Simulation summary

When post-aragonite calcium carbonate (at 2 gigapascals) is calculated with rSCAN, the calculated band gap is 4.9 eV.
We ran r²SCAN-L on AlTiN2 [Pmma] (remark: doubtful: it includes the strain energy of another functional's geometry) and found that its energy difference ΔE with respect to the P3m1 ordered configuration is -40.67 meV per atom.
When palmierite-type Nb2Ba3O8 [R-3m] (at 3 gigapascals) is calculated with HSE, the calculated band gap is 6.3 eV.
When Ir2Nb3Ti3 [Pmm2] is calculated with HSE, the calculated band gap is 0.0 eV.
We ran r²SCAN on GaInAg2SeTe3 [Cm] (Cm chemical order, 67% hetero-pairs) and found that its mass density is 5.824 g cm⁻³ and its mean nearest-neighbour distance is 2.602 Å.
We ran HSE06+D3(BJ) on C4H8N10O8 [P-1] (biaxially strained by +1.6% in the (010) plane, cell otherwise fixed) and found that its calculated band gap is 3.7 eV.
When CeNaKCl6 [Cm] is calculated with r²SCAN (remark: doubtful), the harmonic mean of the directional hole effective masses is 3.691 mₑ.
When B2 cobalt aluminide [Pm-3m] is calculated with PET-OMat-S (machine-learned potential), the incompressibility is 176 GPa. When it is measured, the bulk modulus is 162 GPa (CsCl type).
When Rb2O8IBr [I-4m2] is calculated with r²SCAN, the mass density is 3.669 g cm⁻³, the a is 5.718 Å and the first-shell ⟨d⟩ at the Rb site is 3.128 Å.
When Pt5LuAs [P4/mmm] is calculated with GGA-PBEsol, the formation energy is -0.7 eV atom⁻¹.
We ran HSE on Al4Co6Rh3Ag3 [Cm] and found that its calculated band gap is 0.0 eV.
We ran WC on D022-type trinickel aluminide and found that its density of states N(E) averaged over approximately E_F ± 0.2 eV is 1.232 states/eV per atom and its mean Fermi speed is 1.829 10⁵ m/s.
When GaInZn2Rh8Sc4 [I4/mmm] is calculated with r²SCAN, the density of states N(E) averaged over approximately E_F ± 0.4 eV is 0.308 states/eV per atom.
We ran WC on CuCo7 [Fm-3m] and found that its magnetization M is 1.4 μ_B/atom.
When InZn2AgSe4 [Pm] is calculated with PET-OMat-S (machine-learned potential), the average volume per atom is 26 Å³/atom.
When GaYN2 [C2/m] is calculated with SevenNet-l3i5+D3(BJ) (machine-learned potential), the average volume per atom is 12 Å³/atom.
When Pd5PtC2 [C2] is calculated with MACE-MPA-0 (machine-learned potential), the incompressibility is 148 GPa.
We ran r²SCAN on AlCr6Si [P4/mmm] (remark: doubtful) and found that its magnetization M is 0.6 μ_B/atom.
When ScBiO4 [Cmmm] (+0.5% biaxial strain in the (010) plane) is calculated with GW (G0W0@HSE06), the onset of the high-absorption region (α ≥ 10/μm) is 3.581 eV, the optical reflectivity at a wavelength of 589 nm is 14.28 %, the refractive index n (λ = 589 nm) is 2.215, the optical extinction coefficient at a wavelength of 589 nm is 0.000, the refractive index n (λ = 193 nm) is 2.124 and the optical extinction coefficient at a wavelength of 193 nm is 0.470.
We ran HSE on B8P6SbAs [Amm2] (-1.2% strain applied along the [001] axis) and found that its calculated band gap is 1.6 eV.
We ran DFT-LDA on InAt [Fm-3m] and found that its electron band mass is 0.20 mₑ.
When Hf3GeN2 [P63/mmc] is calculated with GGA-PBEsol, the average volume per atom is 14 Å³/atom.
We ran r²SCAN on NiFeCaSi2 [C2] and found that its formation energy is -0.5 eV atom⁻¹.
We ran GGA-PBEsol on AuCo2Lu2YMg3 [Amm2] (lattice fixed to that of Mg3YLu2Ir2Au) and found that its density of states N(E) averaged over approximately E_F ± 0.2 eV is 0.787 states/eV per atom.